Calculated properties

r2SCAN+rVV10 predicts that KAgCrO4 [P63] has a density of 3.77 g/cm³, a formation energy with respect to competing phases of 52 meV per atom and an atomization energy per atom of 4.38 eV atom⁻¹.
r2SCAN predicts that LuAuAl [P-62m] has a density of 11.14 g/cm³, a formation energy with respect to competing phases of -81 meV per atom, an atomization energy per atom of 4.61 eV atom⁻¹ and a density of states at the Fermi energy of 0.47 per eV per atom.
r2SCAN gives BaTbFe2O5 [Pmma] a density of 7.04 g/cm³ and a formation energy with respect to competing phases of 29 meV per atom.
LDA gives Pd3In [Pmma] a density of 11.86 g/cm³ and a density of states at the Fermi energy of 0.41 per eV per atom.
r2SCAN+rVV10 gives RbBaScBr6 [P21] a density of 4.18 g/cm³, a formation energy with respect to competing phases of -4 meV per atom and an atomization energy per atom of 3.99 eV atom⁻¹.
r2SCAN+rVV10 gives LaPaN2Se [Amm2] a density of 7.77 g/cm³, a formation energy with respect to competing phases of -20 meV per atom and an atomization energy per atom of 6.79 eV atom⁻¹.
r2SCAN+rVV10 gives LiSn(NH2)3 [P2_1/c] a density of 2.49 g/cm³, a formation energy with respect to competing phases of -1 meV per atom and an atomization energy per atom of 3.44 eV atom⁻¹.
r2SCAN+rVV10 predicts that LaPt2B [P6222] has a density of 12.80 g/cm³, a formation energy with respect to competing phases of -6 meV per atom, an atomization energy per atom of 6.68 eV atom⁻¹ and a density of states at the Fermi energy of 0.27 per eV per atom.
r2SCAN+rVV10 predicts that Y2Ir2C [Pmmm] has a density of 10.67 g/cm³, an atomization energy per atom of 6.92 eV atom⁻¹ and a density of states at the Fermi energy of 0.442 per eV per atom.
r2SCAN gives La3CdO [Pm-3m] a density of 6.89 g/cm³, a formation energy with respect to competing phases of -41 meV per atom, an atomization energy per atom of 4.56 eV atom⁻¹ and a density of states at the Fermi energy of 0.67 per eV per atom.
r2SCAN+rVV10 predicts that RbAu(SeO4)2 [C2/m] has a density of 5.22 g/cm³, a formation energy with respect to competing phases of -16 meV per atom and an atomization energy per atom of 3.57 eV atom⁻¹.
r2SCAN+rVV10 gives LiOH [P4/nmm] a density of 1.55 g/cm³, a formation energy with respect to competing phases of 9 meV per atom and an atomization energy per atom of 3.92 eV atom⁻¹. Measurements on it find a density of 1.5 g/cm³ (298 K) and a cohesive energy of 263.68 kcal/mol (single crystal, 0 K).